Sc2AsS in R-3m; r²SCAN; bulk modulus K 96 GPa
PdSrO3 in #63; r²SCAN+rVV10; bulk modulus K 158 GPa
Ti4Au4C3 in P-6m2; r²SCAN; crystal density 11.24 g/cm^3; E_hull (compound itself excluded from the hull) 20 meV atom⁻¹; cohesive energy 5.68 eV per atom; density of states at the Fermi energy 0.35 per eV per atom
In3Cu2Mn2 in #62; r²SCAN; computed energy band gap 0.00 eV
AgGa5Se8 in P-4; HSE; computed energy band gap 1.51 eV
Ba3Ta2O8 in R-3m; HSE; computed energy band gap 6.05 eV
GaFeSr3O6 in #63; r²SCAN+U; shear modulus G 62 GPa; E-modulus 159 GPa
Ca3CdZnAs2S2 in P2/m, neutral S vacancy, S-rich; r²SCAN+rVV10; E_form 5.39 eV
cubic inverse perovskite Ca3SiO; r²SCAN+rVV10; shear modulus G 57 GPa; E-modulus 134 GPa
Al3Cr2SiC in #227; GGA-PBEsol; max. atomic moment 2.21 Bohr magnetons; volume magnetization μ0M 0.00 T; absolute DOS spin polarization at EF 0.00 %; FM stabilisation energy against the most favourable competing order -31 meV per magnetic atom
Pb4Ca3Se7 in #166; HSE; computed energy band gap 1.62 eV
NaBaHfTaO6 in F-43m; HSE; magnetic moment 0.00 μB/atom
CuTa2GeSi2As in #129; r²SCAN; ΔHf -0.38 eV per atom
GeSbI in #166; r²SCAN+D4; computed Eg^dir 0.54 eV
LiAgGa2O4 in P-3m1; r²SCAN; shear modulus G 55 GPa; E-modulus 148 GPa
ordered In0.5Ga0.5AlTe3 in #4; HSE; computed energy band gap 2.07 eV
Cu6Ge in #166; r²SCAN; computed energy band gap 0.00 eV
Cu44NiGe5 in #25; GGA-PBEsol; bulk modulus K 159 GPa
ZnGe2P2 in #141; r²SCAN; magnetic moment 0.00 μB/atom
YSb3Te6 in #11; G0W0 with spin-orbit coupling; computed energy band gap 0.62 eV
Bi2Pt5Hf in #139; r²SCAN; bulk modulus K 90 GPa
ordered Ta0.5Nb0.5N(10-10) surface in #186; r²SCAN; electron work function 4.03 eV
Ca4N2Se in #227; HSE; computed energy band gap 2.52 eV
ZnMnRbAs2(101) surface in #62; r²SCAN; surface energy γ 0.36 J m⁻²